DFT results

Task: estimate the rev-vdW-DF2//r²SCAN+rVV10 result for the reaction [C2H5O]* + MoO2Cl2 → Cl* + [C2H5O]MoO2Cl at a full inhibitor layer of ethanol (bound by EtOH + OH* → C2H5O* + H2O; 3.4 per nm²) on amorphous MoO₃ with 4.1 × 10¹⁴ OH/cm² (model of Mo native oxide) (A = 1.46 nm² per cell) (remark: not checked against measurements; a structure isn't fully relaxed; from a constrained structure, not a true saddle; one patch of a glass that a learned potential made).
Answer: transition-state energy relative to the separated reactants -0.23 eV and transition-state energy relative to the adsorbed state 0.41 eV

Q: What does transition-state theory on optB88-vdW//r²SCAN+rVV10 give for MoO2Cl2 adsorbed on a full inhibitor layer of aniline (bound by aniline → C6H6N* + ½ H2; 3.5 per nm²) on W(110) + (2×1)-O(3-fold hollow) at θ = 1/2 (surface cell area 1.70 nm², p = 10 Pa) (remark: not checked against measurements; with estimated vibrations)?
A: The log10(θ) at adsorption-desorption equilibrium for the intact molecule, 400 °C, reactions ignored is -9.9.

Task: estimate the optB88-vdW//r²SCAN+rVV10 result for the reaction Ru(tmm)(CO)3 → Ru(tmm)(CO)2* + CO* (Ru(tmm)(CO)3 = tricarbonyl(trimethylenemethane)ruthenium) at a full inhibitor layer of (dimethylamino)dimethyl(octyl)silane (bound by SiMe2(nOct)(NMe2) → SiC12H28N* + ½ H2; 1.3 per nm²) on pristine Cu(111) (A = 1.48 nm² per cell) (remark: not checked against measurements; the inhibitors move aside, over an unknown barrier; the top may be a constrained point on the way into the layer).
Answer: transition-state energy relative to the separated reactants 0.34 eV and ΔETS, inhibited minus uninhibited surface, each at its best site 0.38 eV

Q: What does transition-state theory on rev-vdW-DF2//r²SCAN+rVV10 give for bis(ethylcyclopentadienyl)ruthenium adsorbed on a full inhibitor layer of 3-hexyne (bound by hexyne + H* → C6H11*; 2.8 per nm²) on OH-covered Cu₂O(100) (5.6 bridging OH per nm²), a model for native Cu oxide (surface cell area 1.43 nm², p = 10 Pa) (remark: not checked against measurements; with estimated vibrations)?
A: The log10(θ) at adsorption-desorption equilibrium for the intact molecule, 250 °C, reactions ignored is -9.1.

Task: estimate the transition-state theory on r²SCAN+rVV10 result for bis(cyclopentadienyl)ruthenium adsorbed on a full inhibitor layer of ethanol (bound by EtOH → C2H5O* + ½ H2; 5.7 per nm²) on pristine Ru(0001) (A = 1.57 nm² per cell) (remark: not checked against measurements; with estimated vibrations).
Answer: activation energy of non-dissociative desorption at 250 °C (Arrhenius) 0.42 eV, log10 of the pre-exponential factor for molecular desorption in s⁻¹ at 250 °C 16.3, lg(k_des/s⁻¹), molecular desorption, T = 150 °C 11.2, lg(k_des/s⁻¹), molecular desorption, T = 250 °C 12.2 and lg(k_des/s⁻¹), molecular desorption, T = 350 °C 12.9

Task: estimate the transition-state theory on ωB97M-V//r²SCAN+rVV10 result for HfCl4 adsorbed on a full inhibitor layer of pinacolborane (bound by HBpin + H* → BC6H12O2* + H2; 3.3 per nm²), less one molecule per cell, on a-HfO₂ with a surface OH coverage of 6.7 per nm² (A = 1.19 nm² per cell) (remark: not checked against measurements; it binds more strongly between the inhibitors; one patch of a glass that a learned potential made; with estimated vibrations).
Answer: activation energy of non-dissociative desorption at 250 °C (Arrhenius) 0.55 eV, lg(k_des/s⁻¹), molecular desorption, T = 150 °C 9.9, lg(k_des/s⁻¹), molecular desorption, T = 250 °C 11.2 and lg(k_des/s⁻¹), molecular desorption, T = 350 °C 12.0

Q: What does optB88-vdW//r²SCAN+rVV10 give for the reaction MoF6 → MoF4* + F* + F* at a full inhibitor layer of acetylacetone (enol) (bound by Hacac → C5H7O2* + ½ H2; 3.3 per nm²) on pristine Mo(110) (A = 1.54 nm² per cell) (remark: not checked against measurements; the adsorbed precursor is ionized, so this holds only at about one per cell; the inhibitors move aside, over an unknown barrier)?
A: The transition-state energy relative to the adsorbed state is 0.92 eV.

Task: estimate the transition-state theory on rev-vdW-DF2//r²SCAN+rVV10 result for the reaction Ru(chd)(CO)2* + H2 → Ru(chd)(CO)(H2)* + CO on amorphous Ta2O5 with 4.7 OH per nm², carrying the product of Ru(chd)(CO)3 → Ru(chd)(CO)2* + CO (1.27 nm² cell, gas at 10 Pa) (remark: not checked against measurements; one patch of a glass that a learned potential made; the ligand could probably leave far faster unaided; the precursor's own reaction is doubtful; the slab has a lower form; with estimated vibrations).
Answer: log10[k(250 °C)/s⁻¹] for the adsorbed precursor state reacting -5.2

Task: estimate the transition-state theory on optB88-vdW//r²SCAN+rVV10 (no better than guessing on published processes) result for the initial uptake of tetraisopropoxohafnium with no inhibitor on clean Ru(0001) compared with amorphous HfO₂ with an OH density of 6.7 nm⁻² (p_precursor = 10 Pa) (remark: r2SCAN+rVV10 missed its lab check on sticking probabilities; first steps on ideal surfaces, not a film's selectivity; one patch of a glass that a learned potential made; this approach missed its lab check on selectivity; uptake on HfO2 may be too high; uptake on Ru(0001) may be too high).
Answer: decadic logarithm of the uptake rate ratio r(Ru(0001))/r(HfO₂) at 150 °C 0.0, decadic logarithm of the uptake rate ratio r(Ru(0001))/r(HfO₂) at 250 °C 0.0 and decadic logarithm of the uptake rate ratio r(Ru(0001))/r(HfO₂) at 350 °C 0.0

Task: estimate the transition-state theory on HSE06-D3(BJ)//r²SCAN+rVV10 result for the reaction O-H* + CCTBA → O-Co2(CO)6(C6H10·H)* (CCTBA = dicobalt hexacarbonyl tert-butylacetylene) at a full inhibitor layer of (dimethylamino)trimethylsilane (bound by SiMe3(NMe2) + H* → SiC3H9* + C2H7N; 2.8 per nm²) on amorphous SiO2 with 4.1 OH per nm² (1.45 nm² cell, gas at 10 Pa) (remark: not checked against measurements; a structure isn't fully relaxed; from a constrained structure, not a true saddle; one patch of a glass that a learned potential made; other bonds change too; the final products' energy is unknown; the slab has a lower form; with estimated vibrations).
Answer: log10(net TOF / s⁻¹) at 150 °C, without competing reactions -44.3, log10(net TOF / s⁻¹) at 250 °C, without competing reactions -36.5 and log10(net TOF / s⁻¹) at 350 °C, without competing reactions -31.1

Task: estimate the HSE06-D3(BJ)//r²SCAN+rVV10 result for the reaction O-H* + Hf(NMe2)4 → O-Hf(NMe2)3* + HNMe2 (Hf(NMe2)4 = tetrakis(dimethylamido)hafnium) at a full inhibitor layer of (dimethylamino)trimethylsilane (bound by SiMe3(NMe2) + H* → SiC3H9* + C2H7N; 3.4 per nm²), less one molecule per cell, on Si(100)-(2×1), with one OH and one H on each dimer, and every OH on the same side of the row (1.18 nm² cell) (remark: not checked against measurements).
Answer: reaction energy to the adsorbed products, relative to the separated reactants -1.48 eV and ΔE_rxn (separated reactants → separated products) -1.58 eV

Task: estimate the transition-state theory on optB88-vdW//r²SCAN+rVV10 result for bis(ethylbenzene)molybdenum adsorbed on a-WO₃ surface (4.1 OH nm⁻²) representing the native oxide of tungsten (surface cell area 1.46 nm², p = 10 Pa) (remark: not checked against measurements; an electron probably moves on adsorption; one patch of a glass that a learned potential made; the adsorbed molecule is an ion).
Answer: log10(θ) at adsorption-desorption equilibrium for the intact molecule, 250 °C, reactions ignored 0.0